DFT results

Calculations on rock salt ThN with r2SCAN yield a unit-cell parameter a of 5.169 Å. Experiment gives it a = 5.158 Å (NaCl-type, 298 K, recommended average).